First-principles data

When the transition state for conversion of Nb(OH)Cl4 and H2O into Nb(OH)2Cl3 and HCl by homogeneous vapor-phase protonolysis (along the singlet reaction coordinate) is calculated with ωB97X-D3(BJ), the unsigned imaginary frequency νi is 510 cm^-1 and the Hirshfeld group charge Q of the atoms originating from the first reactant is 0.03 e.
When the TS for gas-phase activation of HI by Co(CH2CHCH2)(CO)2 via oxidative addition to form CoH(CH2CHCH2)I(CO)2 (S = 0 pathway, step 2 of 2) is calculated with ωB97X-D3(BJ), the unsigned imaginary frequency νi is 110 cm^-1 and the Hirshfeld group charge Q of the atoms originating from the first reactant is 0.09 e.
When the transition state for conversion of SiHClI2 and HI into SiHI3 and HCl by homogeneous vapor-phase protonolysis (along the singlet reaction coordinate) is calculated with ωB97X-D3(BJ), the unsigned imaginary frequency νi is 308 cm^-1 and the Hirshfeld group charge Q of the atoms originating from the first reactant is 0.07 e.
We ran ωB97X-D3(BJ) on the transition structure for formation of GaHF2 and GeH3F via gas-phase ligand exchange of GaF3 with GeH4 (along the singlet reaction coordinate) and found that its unsigned imaginary frequency νi is 306 cm^-1, its Ga···Ge separation in the additional bonding contact between the reactants is 2.90 angstrom, its Mayer bond order of the extra gallium–germanium bond connecting the two reactant fragments is 0.18 and its Hirshfeld group charge Q of the atoms originating from the first reactant is -0.22 e.
When the transition state of the gas-phase protolysis Ta(N(CH3)2)5 + CH3CH(CH3)OH → Ta(CH3CH(CH3)O)(N(CH3)2)4 + HN(CH3)2 (along the singlet reaction coordinate) is calculated with ωB97X-D3(BJ), the unsigned imaginary frequency νi is 502 cm^-1 and the Hirshfeld group charge Q of the atoms originating from the first reactant is -0.05 e.
When the transition state of the gas-phase silylation IrCl(CO)3 + SiH2Cl2 → Ir(SiHCl2)(CO)3 + HCl (singlet path, step 2 of 2) is calculated with ωB97X-D3(BJ), the unsigned imaginary frequency νi is 594 cm^-1, the Ir···H separation in the additional bonding contact between the reactants is 1.83 angstrom, the Mayer bond order of the extra iridium–hydrogen bond connecting the two reactant fragments is 0.30 and the Hirshfeld group charge Q of the atoms originating from the first reactant is 0.04 e.
We ran ωB97X-D3(BJ) on the transition state of the gas-phase abstraction Ir(Me-amd)(CO)2 + CH3 → Ir(CH3NC(CH2)NCH3)(CO)2 + CH4 (doublet path; Me-amd: N,N'-dimethylacetamidinate) and found that its unsigned imaginary frequency νi is 1708 cm^-1, its Hirshfeld group charge Q of the atoms originating from the first reactant is -0.03 e and its Nα − Nβ on the first reactant fragment is 0.46.
When the transition state for conversion of GaH2F and H2 into GaH3 and HF by homogeneous vapor-phase protonolysis (along the singlet reaction coordinate) is calculated with ωB97X-D3(BJ), the unsigned imaginary frequency νi is 1033 cm^-1, the Ga···H separation in the additional bonding contact between the reactants is 1.85 angstrom, the Mayer bond order of the extra gallium–hydrogen bond connecting the two reactant fragments is 0.18 and the Hirshfeld group charge Q of the atoms originating from the first reactant is -0.02 e.